DFT results

When In3Al2GaO9 (P-3m1) is calculated with GGA-PBE, the density is 6.262 g/cm³, the mean distance to the nearest neighbour is 1.980 Å, the lattice constant a is 5.305 Å, the lattice constant c is 6.661 Å and the mean distance from the In site to its 12 nearest neighbours is 2.675 Å.